{"formula": "Rb2CaBr4", "sg": "I4/mmm", "xc": "r2SCAN+rVV10", "cell volume per atom [Å³/atom]": 38.1}
{"formula": "Sr2AgNbO6", "sg": "P21/c", "xc": "r2SCAN", "cell volume per atom [Å³/atom]": 13.4}